Compound, Space group, System, experiment, Functional, Remark, Result
Rb5LiSbAs, R3m, -, -, PET-OMat-S (machine-learned potential), -, bulk modulus 12 GPa
Hg3PbS2Se2, Fmm2, -, -, HSE06, -, calculated band gap 1.4 eV
VMoCr2N4, P-6m2, (0001) plane strained biaxially by -1.5%, -, vdW-DF2, -, "density of states within about 0.2 eV of the Fermi level 0.556 states/eV per atom; energy relative to the unstrained cell 7.988 meV/atom; mean in-plane stress, positive in tension -9.177 GPa"
Ba3ZrTi2O9, Pmm2, at 3 GPa, -, rigid-ion Morse (force field), doubtful, volume 13 Å³ per atom
ordered Mg0.25Zn0.75Se, P-43m, -, -, GW (G₀W₀@r²SCAN), -, calculated band gap 3.0 eV
Mo4InAlC2, P-6m2, -, -, r²SCAN, -, calculated band gap 0.0 eV
NbHfSe2Te2, C2/m, (100) plane strained biaxially by +1%, -, rev-vdW-DF2, -, volume 26 Å³ per atom
NiCr4InSe8, F-43m, [001] axis strained uniaxially by +2.25%, -, HSE06, doubtful, largest spin moment on one atom 3.241 μB
TlSr3, P4/mmm, -, -, TM, -, calculated band gap 0.0 eV
NbMoHf, P4/nmm, -, -, HSE06, -, calculated band gap 0.0 eV
Fe3NiO6, Cmmm, "-4.5% strain along [001], no Poisson relaxation", -, AM05, -, magnetic moment 0.4 μB per atom
PdHf2As4, P-4m2, -, -, r²SCAN, -, volume 19 Å³ per atom
ZrNbSTe3, P3m1, -, -, HISS, -, density of states within about 0.2 eV of the Fermi level 0.529 states/eV per atom
Ta5C6, Cmmm, cell parameters taken from Ta5B6, -, BLYP, -, density of states within about 0.4 eV of the Fermi level 0.348 states/eV per atom
Zr6N6TeS2, P-31m, -, -, AM05, -, formation energy -1.8 eV per atom
Lu2O3, Cmcm, -, Lu2O3 (Ia-3): band gap 5.5 eV, r²SCAN, -, calculated smallest direct gap 3.120 eV
SnAuSb, F-43m, -, -, PET-OMat-S (machine-learned potential), -, longitudinal speed of sound in a polycrystal 2.963 km/s; transverse speed of sound in a polycrystal 0.962 km/s; elastic Debye temperature 109.0 K
AuSn3Nb8C4, Imm2, -, -, PBEsol, -, density of states within about 0.4 eV of the Fermi level 0.498 states/eV per atom
Al2GaB2As5, R3m, -, -, r²SCAN+D3(BJ), -, electron effective mass 0.24 electron masses
GaLa2Te, Cmcm, -, -, PBEsol, -, lowest optical phonon at the zone centre (negative if imaginary) 34.12 cm⁻¹
HfAc2N2Se2, I4/mmm, -, -, PBEsol, -, hole mass (harmonic mean over directions) 0.322 m_e; shear modulus (Hill average) 61.82 GPa; Young's modulus (Hill average) 154.6 GPa; elastic constant C11 237.5 GPa; elastic constant C12 103.8 GPa
HfSn2SSe5, P3m1, -, -, rev-vdW-DF2, -, electron effective mass 0.39 electron masses
ordered Mg0.4Hg0.4Zn0.2Se, I-4m2, -, -, PBEsol, -, electron effective mass 0.06 electron masses
In2B2As3Sb, Fmm2, -, -, r²SCAN, -, formation energy 0.2 eV per atom